Formula; Symmetry; Theory; B0 [GPa]
W6MoSn; Pm-3; HSE; 289